Simulation summary

Task: estimate the r2SCAN meta-GGA result for cubic W in Im-3m (tensile loading in the [221] direction, uniaxial stress state).
Answer: shortest interatomic distance d(W–W) at the highest stress for pairs that were neighbours before straining 2.67 Å and largest separation of initially neighboring tungsten atoms at the highest stress reached 3.48 Å